DFT results

r2SCAN+U predicts that Li10MnFe6(AsO4)(PO4)7 (P1) (element: Li) has a mean binding energy of the Li of 3.93 eV, a mean voltage for removing all the Li of 3.93 V, a swelling with the Li, against the emptied crystal of 9.6 %, an energy above rivals with all the Li removed of 84 meV per atom and a specific energy as a cathode for Li of 833 Wh/kg.
r2SCAN+U predicts that LiCoMn<sub>3</sub>O<sub>8</sub> (P2<sub>1</sub>3, no. 198) (element: Li) has a mean binding energy of the Li of 5.26 eV, a mean voltage for removing all the Li of 5.26 V, a swelling with the Li, against the emptied crystal of 1.0 %, an energy above rivals with all the Li removed of 116 meV per atom and a largest strain on taking out all its Li of 0.3 %.
r2SCANh gives Li<sub>2</sub>Ni<sub>5</sub>MnO<sub>8</sub> (P4<sub>1</sub>22, no. 91) (element: Li) a mean binding energy of the Li of 3.65 eV, a mean voltage for removing all the Li of 3.65 V, a swelling with the Li, against the emptied crystal of 1.6 % and a theoretical band gap with all the Li removed of 1.86 eV.